First-principles data

Compound, Case, Functional, Remark, Mean energy of the minority-spin V d level in the conduction band relative to the VBM [eV], Lower edge of the minority-spin V d resonance in the conduction band relative to the valence band maximum [eV], Maximum energy of the minority-spin V d level within the conduction band above the VBM [eV], Electron occupancy of the spin-down (minority) V d level in the conduction band [%], Minority-spin V d conduction-band level weight on V [%]
"V-substituted ZnO (P63mc, Zn-site dopant fraction 1.39%, dopant density 5.9×10²⁰ cm⁻³)", "periodic array of neutral dopants, at the undoped r2SCAN lattice, no spin-orbit coupling", DFT-r2SCAN, not checked against measurements, 4.54, 4.17, 4.76, 0.0, 63
"cubic SiC (3C, F-43m) doped with 7.6×10²⁰ cm⁻³ V (1.56% of the Si sites)", "periodic array of neutral dopants, at the undoped r2SCAN lattice, site symmetry -42m, no spin-orbit coupling", TASK on r2SCAN geometries, "not checked against measurements; another form is close in energy, and other methods may prefer it", 3.56, 2.82, 4.35, 0.0, 54